DFT results

| Compound | Space group | System | Theory | Remark | Result |
|---|---|---|---|---|---|
| AlSc | No. 221 | niobium diffusing by the vacancy mechanism, on Al's site, paired with a vacancy of Al, rich limits set by the pure elements or spontaneous vacancies, ignoring other compounds | optB86b-vdW on r2SCAN geometries | the same calculation in r2SCAN missed its lab check; the whole cell distorts, so it may depend on the cell's size; an upper bound; diffusion in real samples may be far faster | activation energy of diffusion with equilibrium vacancies (Sc-rich) 3.28 eV; activation energy of diffusion with equilibrium vacancies (Al-rich) 4.23 eV |
| NbSi2 | No. 180 | zinc diffusing by the vacancy mechanism, on Si's site, paired with a vacancy of Si, rich limits set by the pure elements or spontaneous vacancies, ignoring other compounds | PBEsol on r2SCAN geometries | the same calculation in r2SCAN missed its lab check; diffusion in real samples may be far faster | activation energy of diffusion with equilibrium vacancies (Nb-rich) 2.60 eV; activation energy of diffusion with equilibrium vacancies (Si-rich) 3.58 eV |
| RuSi | No. 221 | aluminum diffusing by the vacancy mechanism, on Ru's site, paired with a vacancy of Ru, rich limits set by the pure elements or spontaneous vacancies, ignoring other compounds | optB86b-vdW on r2SCAN geometries | the same calculation in r2SCAN missed its lab check; may not be converged with the cell's size; an upper bound; diffusion in real samples may be far faster | activation energy of diffusion with equilibrium vacancies (Ru-rich) 4.69 eV; activation energy of diffusion with equilibrium vacancies (Si-rich) 4.09 eV |
| AlTa2C | No. 194 | cadmium diffusing by the vacancy mechanism, on Al's site, paired with a vacancy of Al | r2SCAN | this method missed its lab check; diffusion in real samples may be far faster | activation energy of diffusion with equilibrium vacancies (against bulk Al) 3.67 eV |
| TiC | Fm-3m | Ti migration by the vacancy mechanism, self-diffusion, rich limits set by the pure elements or spontaneous vacancies, ignoring other compounds | optB86b-vdW on r2SCAN geometries | the same calculation in r2SCAN missed its lab check; a lower path may be missing; diffusion in real samples may be far faster | activation energy of diffusion with equilibrium vacancies (Ti-rich) 9.89 eV; activation energy of diffusion with equilibrium vacancies (C-rich) 9.02 eV |
| MoC | No. 187 | palladium diffusing by the vacancy mechanism, on Mo's site, paired with a vacancy of Mo, rich limits set by the pure elements or spontaneous vacancies, ignoring other compounds | RPBE on r2SCAN geometries | the same calculation in r2SCAN missed its lab check; diffusion in real samples may be far faster | activation energy of diffusion with equilibrium vacancies (Mo-rich) 7.98 eV; activation energy of diffusion with equilibrium vacancies (C-rich) 7.62 eV |
| AlRu | No. 221 | gallium diffusing by the vacancy mechanism, on Al's site, paired with a vacancy of Al, rich limits set by the pure elements or spontaneous vacancies, ignoring other compounds | PBEsol on r2SCAN geometries | the same calculation in r2SCAN missed its lab check; a structure wasn't relaxed in its final electronic state; an upper bound; the vacancy wasn't relaxed in its final electronic state; diffusion in real samples may be far faster | activation energy of diffusion with equilibrium vacancies (Ru-rich) 5.65 eV; activation energy of diffusion with equilibrium vacancies (Al-rich) 6.90 eV |
| ZrC | No. 225 | rhodium diffusing by the vacancy mechanism, on Zr's site, paired with a vacancy of Zr, rich limits set by the pure elements or spontaneous vacancies, ignoring other compounds | PBEsol on r2SCAN geometries | the same calculation in r2SCAN missed its lab check; a lower path may be missing; diffusion in real samples may be far faster | activation energy of diffusion with equilibrium vacancies (Zr-rich) 10.71 eV; activation energy of diffusion with equilibrium vacancies (C-rich) 9.74 eV |
| Nb2N | No. 162 | calcium diffusing by the vacancy mechanism, on Nb's site, paired with a vacancy of Nb, rich limits set by the pure elements or spontaneous vacancies, ignoring other compounds | PBEsol on r2SCAN geometries | the same calculation in r2SCAN missed its lab check; diffusion in real samples may be far faster | activation energy of diffusion with equilibrium vacancies (Nb-rich) 6.46 eV; activation energy of diffusion with equilibrium vacancies (N-rich) 4.85 eV |
| Pd2Si | P-62m | Pd migration by the vacancy mechanism, self-diffusion, rich limits set by the pure elements or spontaneous vacancies, ignoring other compounds | optB86b-vdW on r2SCAN geometries | the same calculation in r2SCAN missed its lab check; diffusion in real samples may be far faster | activation energy of diffusion with equilibrium vacancies (Pd-rich) 2.65 eV; activation energy of diffusion with equilibrium vacancies (Si-rich) 1.64 eV |
| MoN | Pnma | Li migration by the vacancy mechanism, on Mo's site, paired with a vacancy of Mo, axes b < c < a, rich limits set by the pure elements or spontaneous vacancies, ignoring other compounds | PBEsol on r2SCAN geometries | the same calculation in r2SCAN missed its lab check; the perfect host can distort, which makes this less sure; a structure wasn't relaxed in its final electronic state; diffusion in real samples may be far faster | activation energy of diffusion with equilibrium vacancies (Mo-rich) 3.94 eV; activation energy of diffusion with equilibrium vacancies (N-rich) 2.87 eV |
| Ti3SiC2 | No. 194 | potassium diffusing by the vacancy mechanism, on Si's site, paired with a vacancy of Si | RPBE on r2SCAN geometries | the same calculation in r2SCAN missed its lab check; diffusion in real samples may be far faster | activation energy of diffusion with equilibrium vacancies (against bulk Si) 2.83 eV |
| Ti5Si3 | No. 193 | chromium diffusing by the vacancy mechanism, on Ti's site, paired with a vacancy of Ti, rich limits set by the pure elements or spontaneous vacancies, ignoring other compounds | optB86b-vdW on r2SCAN geometries | the same calculation in r2SCAN missed its lab check; diffusion in real samples may be far faster | activation energy of diffusion with equilibrium vacancies (Ti-rich) 5.81 eV; activation energy of diffusion with equilibrium vacancies (Si-rich) 4.57 eV |
| TiSi2 | No. 63 | potassium diffusing by the vacancy mechanism, on Si's site, paired with a vacancy of Si, axes a < c < b, rich limits set by the pure elements or spontaneous vacancies, ignoring other compounds | PBEsol on r2SCAN geometries | the same calculation in r2SCAN missed its lab check; diffusion in real samples may be far faster | activation energy of diffusion with equilibrium vacancies (Ti-rich) 0.48 eV; activation energy of diffusion with equilibrium vacancies (Si-rich) 1.49 eV |
| Ta2C | No. 164 | zirconium diffusing by the vacancy mechanism, on Ta's site, paired with a vacancy of Ta, rich limits set by the pure elements or spontaneous vacancies, ignoring other compounds | optB86b-vdW on r2SCAN geometries | the same calculation in r2SCAN missed its lab check; diffusion in real samples may be far faster | activation energy of diffusion with equilibrium vacancies (Ta-rich) 8.61 eV; activation energy of diffusion with equilibrium vacancies (C-rich) 7.61 eV |
| MoP | No. 187 | lithium diffusing by the vacancy mechanism, on Mo's site, paired with a vacancy of Mo, rich limits set by the pure elements or spontaneous vacancies, ignoring other compounds | optB86b-vdW on r2SCAN geometries | the same calculation in r2SCAN missed its lab check; a structure wasn't relaxed in its final electronic state; a saddle isn't fully relaxed; diffusion in real samples may be far faster | activation energy of diffusion with equilibrium vacancies (Mo-rich) 6.02 eV; activation energy of diffusion with equilibrium vacancies (P-rich) 4.64 eV |
| Ta2N | P-31m | Na migration by the vacancy mechanism, on Ta's site, paired with a vacancy of Ta, rich limits set by the pure elements or spontaneous vacancies, ignoring other compounds | r2SCAN | this method missed its lab check; diffusion in real samples may be far faster | activation energy of diffusion with equilibrium vacancies (Ta-rich) 6.34 eV; activation energy of diffusion with equilibrium vacancies (N-rich) 4.79 eV |
| Al3Ni2 | No. 164 | yttrium diffusing by the vacancy mechanism, on Ni's site, paired with a vacancy of Ni, rich limits set by the pure elements or spontaneous vacancies, ignoring other compounds | PBEsol on r2SCAN geometries | the same calculation in r2SCAN missed its lab check; diffusion in real samples may be far faster | activation energy of diffusion with equilibrium vacancies (Ni-rich) 3.68 eV; activation energy of diffusion with equilibrium vacancies (Al-rich) 2.13 eV |
| TiAl3 | I4/mmm | Nb migration by the vacancy mechanism, starting from Nb on Al's site and a vacancy of Al, whose lowest pair has Nb moved to Ti's site, rich limits set by the pure elements or spontaneous vacancies, ignoring other compounds | optB86b-vdW on r2SCAN geometries | the same calculation in r2SCAN missed its lab check; diffusion in real samples may be far faster | activation energy of diffusion with equilibrium vacancies (Ti-rich) 2.86 eV; activation energy of diffusion with equilibrium vacancies (Al-rich) 3.40 eV |
| Au | No. 225 | silicon diffusing by the vacancy mechanism, on Au's site, paired with a vacancy of Au | optB86b-vdW on r2SCAN geometries | the same calculation in r2SCAN missed its lab check on differences between solutes | activation energy of diffusion with equilibrium vacancies 0.56 eV; activation energy of diffusion at a fixed vacancy concentration -0.05 eV |
| Al2Au | No. 225 | aluminum vacancy hopping, self-diffusion, rich limits set by the pure elements or spontaneous vacancies, ignoring other compounds | RPBE on r2SCAN geometries | the same calculation in r2SCAN missed its lab check; diffusion in real samples may be far faster | activation energy of diffusion with equilibrium vacancies (Au-rich) 1.72 eV; activation energy of diffusion with equilibrium vacancies (Al-rich) 2.35 eV |
| HfB2 | No. 191 | titanium diffusing by the vacancy mechanism, on Hf's site, paired with a vacancy of Hf, rich limits set by the pure elements or spontaneous vacancies, ignoring other compounds | PBEsol on r2SCAN geometries | the same calculation in r2SCAN missed its lab check; may not be converged with the cell's size; diffusion in real samples may be far faster | activation energy of diffusion with equilibrium vacancies (Hf-rich) 11.51 eV; activation energy of diffusion with equilibrium vacancies (B-rich) 8.28 eV |
| AlRh | No. 221 | potassium diffusing by the vacancy mechanism, on Rh's site, paired with a vacancy of Rh, rich limits set by the pure elements or spontaneous vacancies, ignoring other compounds | PBEsol on r2SCAN geometries | the same calculation in r2SCAN missed its lab check; may not be converged with the cell's size; an upper bound; diffusion in real samples may be far faster | activation energy of diffusion with equilibrium vacancies (Rh-rich) 5.03 eV; activation energy of diffusion with equilibrium vacancies (Al-rich) 3.09 eV |
| HfC | Fm-3m | Rh migration by the vacancy mechanism, on C's site, paired with a vacancy of C, rich limits set by the pure elements or spontaneous vacancies, ignoring other compounds | RPBE on r2SCAN geometries | the same calculation in r2SCAN missed its lab check; diffusion in real samples may be far faster | activation energy of diffusion with equilibrium vacancies (Hf-rich) 2.65 eV; activation energy of diffusion with equilibrium vacancies (C-rich) 3.77 eV |